{"compound": "PtRh", "space_group": "R-3m", "method": "vdW-DF-cx", "DOS near EF (about ±0.2 eV) [states/eV per atom]": 1.734, "⟨vF⟩ [10⁵ m/s]": 4.234, "unscreened plasma energy averaged over polarisation directions [eV]": 8.672, "basal-plane Drude plasma energy ħω_p [eV]": 8.471, "Drude plasma frequency for light polarized along c [eV]": 9.059, "direction-averaged ρλ [10⁻¹⁶ Ω m²]": 3.505}
{"compound": "Ge2W", "space_group": "#139", "method": "PBEsol", "DOS near EF (about ±0.2 eV) [states/eV per atom]": 0.282, "⟨vF⟩ [10⁵ m/s]": 4.664, "unscreened plasma energy averaged over polarisation directions [eV]": 3.377, "basal-plane Drude plasma energy ħω_p [eV]": 2.908, "Drude plasma frequency for light polarized along c [eV]": 4.161, "direction-averaged ρλ [10⁻¹⁶ Ω m²]": 21.55}
{"compound": "Au8WMo", "space_group": "#65", "method": "PBEsol", "DOS near EF (about ±0.2 eV) [states/eV per atom]": 0.496, "Voigt–Reuss–Hill shear modulus [GPa]": 46.02, "VRH Young's modulus [GPa]": 128.2, "ν_VRH": 0.393, "longitudinal wave velocity of the polycrystalline aggregate [km/s]": 3.741, "polycrystalline shear wave velocity [km/s]": 1.573}
{"compound": "hexagonal SnTi3", "method": "PBEsol", "DOS near EF (about ±0.2 eV) [states/eV per atom]": 1.073}
{"compound": "SnFe6Ge", "space_group": "#123", "method": "LDA", "DOS near EF (about ±0.2 eV) [states/eV per atom]": 1.057, "near-EF spin polarization [%]": -60.54, "highest spin magnetic moment among all atomic sites [Bohr magnetons]": 2.151}
{"compound": "AuMgSb", "space_group": "#216", "system": "on the lattice of MgPtSb", "method": "r2SCAN+SOC", "DOS near EF (about ±0.2 eV) [states/eV per atom]": 0.112}
{"compound": "FeMn2CrTa2", "space_group": "#12", "method": "BLYP", "DOS near EF (about ±0.2 eV) [states/eV per atom]": 1.246, "near-EF spin polarization [%]": -10.70, "highest spin magnetic moment among all atomic sites [Bohr magnetons]": 1.334}
{"compound": "AlNiMnTi", "space_group": "#216", "method": "r2SCAN+rVV10", "DOS near EF (about ±0.2 eV) [states/eV per atom]": 0.121}
{"compound": "InLuLiCa", "space_group": "#216", "method": "optB86b-vdW", "DOS near EF (about ±0.2 eV) [states/eV per atom]": 0.619, "⟨vF⟩ [10⁵ m/s]": 3.890, "Voigt–Reuss–Hill shear modulus [GPa]": 27.60, "VRH Young's modulus [GPa]": 67.80, "elastic modulus C11 [GPa]": 62.48, "elastic modulus C12 [GPa]": 31.09}
{"compound": "InAu5", "space_group": "#189", "method": "LDA", "DOS near EF (about ±0.2 eV) [states/eV per atom]": 0.296}
{"compound": "MoSiB4", "space_group": "P6/mmm", "method": "r²SCAN", "DOS near EF (about ±0.2 eV) [states/eV per atom]": 0.474, "unscreened plasma energy averaged over polarisation directions [eV]": 6.594, "basal-plane Drude plasma energy ħω_p [eV]": 6.974, "Drude plasma frequency for light polarized along c [eV]": 5.759, "direction-averaged ρλ [10⁻¹⁶ Ω m²]": 7.039, "ab-plane ρ × λ [10⁻¹⁶ Ω m²]": 6.420}
{"compound": "AgAuNi2", "space_group": "#225", "system": "on the lattice of Ni2AuSn", "method": "LDA", "DOS near EF (about ±0.2 eV) [states/eV per atom]": 1.510, "⟨vF⟩ [10⁵ m/s]": 1.762, "near-EF spin polarization [%]": -40.08, "highest spin magnetic moment among all atomic sites [Bohr magnetons]": 0.189}
{"compound": "CuAu5", "space_group": "#164", "method": "LDA (VWN)", "DOS near EF (about ±0.2 eV) [states/eV per atom]": 0.297}
{"compound": "RhCu", "space_group": "P4/nmm", "method": "TM", "DOS near EF (about ±0.2 eV) [states/eV per atom]": 0.996, "⟨vF⟩ [10⁵ m/s]": 2.908}
{"compound": "PtCuAl", "space_group": "Ama2", "method": "GAM", "remark": "doubtful: it relaxed to a cell whose proportions differ from the given one's by over 8%", "DOS near EF (about ±0.2 eV) [states/eV per atom]": 0.365}
{"compound": "Al3Cu2", "space_group": "#164", "method": "TASK", "DOS near EF (about ±0.2 eV) [states/eV per atom]": 0.182}
{"compound": "Zr2HfS2Se2Te2", "space_group": "#8", "system": "+2.4% biaxial strain in the (001) plane", "method": "rSCAN", "DOS near EF (about ±0.2 eV) [states/eV per atom]": 0.060}
{"compound": "Pt5W", "space_group": "#189", "system": "+1% uniaxial strain along [1-100]", "method": "optB88-vdW", "DOS near EF (about ±0.2 eV) [states/eV per atom]": 1.127, "E(ε) − E(0) [meV per atom]": 1.214, "tension-positive uniaxial stress [GPa]": 2.368}
{"compound": "Cu3Au-type InPt3", "method": "SG4", "DOS near EF (about ±0.2 eV) [states/eV per atom]": 0.751, "⟨vF⟩ [10⁵ m/s]": 3.923}
{"compound": "Sc2IrNi3", "space_group": "R-3m", "method": "LDA", "DOS near EF (about ±0.2 eV) [states/eV per atom]": 0.911}
{"compound": "InLa3Ag2", "space_group": "#123", "system": "on the lattice of Mg2La3In", "method": "PBEsol", "remark": "doubtful: the average over energy may be far from the value at the Fermi level itself, and can even change the other way", "DOS near EF (about ±0.2 eV) [states/eV per atom]": 1.146}
{"compound": "Hg3K6O", "space_group": "#12", "system": "at 1 GPa", "method": "r²SCAN", "DOS near EF (about ±0.2 eV) [states/eV per atom]": 0.557}
{"compound": "AlIn2NSb2", "space_group": "#156", "system": "at 6 GPa", "method": "r²SCAN", "DOS near EF (about ±0.2 eV) [states/eV per atom]": 0.159, "unscreened plasma energy averaged over polarisation directions [eV]": 2.384, "basal-plane Drude plasma energy ħω_p [eV]": 2.601, "Drude plasma frequency for light polarized along c [eV]": 1.876, "direction-averaged ρλ [10⁻¹⁶ Ω m²]": 54.44, "ab-plane ρ × λ [10⁻¹⁶ Ω m²]": 47.17}
{"compound": "Ir2HfB2", "space_group": "#139", "system": "on the lattice of HfCo2B2", "method": "HSE06", "DOS near EF (about ±0.2 eV) [states/eV per atom]": 0.244}